{"compound": "α-cristobalite SiO2(101) with 4.9 F per nm²", "system": "etch step (*O)2SiF2 + HF(g) → (*O)SiF3 + *OH (HF breaking the Si-O back bond; once the site has reacted with 1 HF), 1.63 nm² cell", "method": "r2SCAN+rVV10", "length of the new silicon–fluorine bond in the reaction product [Å]": 1.58, "length of the new oxygen–hydrogen bond in the reaction product [Å]": 0.97}
{"compound": "Si(100)-(2×1):F with one F on each dimer atom", "system": "etch step (*Ge)2SiF2 + HF(g) → (*Ge)SiF3 + *GeH (HF breaking the Si-Ge back bond; once the site has reacted with 1 F2; Ge in place of three of the site's Si neighbours), 1.18 nm² cell", "method": "r2SCAN+rVV10", "r(Si–F) for the newly formed bond, product [Å]": 1.59, "r(Ge–H) for the newly formed bond, product [Å]": 1.53}
{"compound": "dimerized Si0.5Ge0.5(100)-(2×1) with all dimer atoms singly capped by hydrogen", "system": "etch step (*GeH)(*Si)2SiF + HF(g) → (*GeH)(*Si)SiF2 + *SiH (HF breaking the Si-Si back bond), at the Si that starts bonded to F at 1.62, Si at 2.35, Si at 2.36 and Ge at 2.46 Å, whose 2.36 Å bond breaks, 1.22 nm² cell", "method": "r2SCAN+rVV10", "remark": "one random arrangement of the alloy", "length of the new silicon–fluorine bond in the reaction product [Å]": 1.60, "length of the new silicon–hydrogen bond in the reaction product [Å]": 1.49}
{"compound": "NH2/NH-terminated β-Si3N4(0001) (6.0 and 6.0 nm⁻², respectively)", "system": "etch step (*N)2(*NH)SiF + SF4(g) → (*N)2SiF2 + *NH(SF3) (SF4 breaking the Si-N back bond (to *NH)), 1.50 nm² cell", "method": "r2SCAN+rVV10", "r(Si–F) for the newly formed bond, product [Å]": 1.67, "r(N–S) for the newly formed bond, product [Å]": 1.61}